Simulation summary

| Formula | Space group | Case | Functional | Remark | Result |
|---|---|---|---|---|---|
| YCrPt<sub>6</sub> | #123 | - | HSE06 hybrid DFT | doubtful: the run may have ended in a false, metastable or unconverged electronic or spin state | D(E) averaged from about 0.4 eV below to about 0.4 eV above E<sub>F</sub> 0.618 states/eV per atom; spin polarisation near the Fermi level 39.10 %; largest local spin magnetic moment μ<sub>spin</sub> 3.443 Bohr magnetons |
| Pd<sub>7</sub>Sn | #225 | As at the Sn position (As<sub>Sn</sub>), 1 in 4 | DFT (PBEsol) | - | D(E) averaged from about 0.4 eV below to about 0.4 eV above E<sub>F</sub> 1.127 states/eV per atom |
| (110) Hf<sub>2</sub>FeIn surface | #123 | 10.7 Å film | WC | - | D(E) averaged from about 0.2 eV below to about 0.2 eV above E<sub>F</sub> 0.779 states/eV per atom |
| NbSn<sub>2</sub>S<sub>6</sub> | - | neutral S-on-Sn antisite defect (S<sub>Sn</sub>) in a sheet, 27-atom cell | optB88-vdW | - | D(E) averaged from about 0.4 eV below to about 0.4 eV above E<sub>F</sub> 0.287 states/eV per atom |